DFT results

At the CCSD(T)//ωB97X-D3(BJ) level, the gas-phase dissociation TeCl(NHMe) → TeCl + NHMe (remark: not checked against measurements) shows a dissociation energy at 0 K of 2.22 eV.
At the r2SCAN level, an O atom (bonded to 2 In, 1 Ga and 1 Zn; 3.18 Å from the defect) at interstitial H (charge -1; as H on metal; nearest metals In at 1.7 Å, Ga at 2.6 Å, Zn at 2.7 Å, Ga at 2.8 Å and Zn at 3.1 Å) in amorphous In-Ga-Zn oxide (In:Ga:Zn = 2:1:3) (remark: not checked against measurements; a learned potential made the glass; usually not the lowest form at this charge; includes a lasting rearrangement of the glass; without the cell's charged background, about 0.2 eV higher per unit of positive charge; with the core hole its sign may differ) shows a ΔE_B(O 1s, initial state) with respect to the pristine-film O average of 0.45 eV and an initial-state ΔBE(O 1s) vs. the same atom without the defect of -0.04 eV.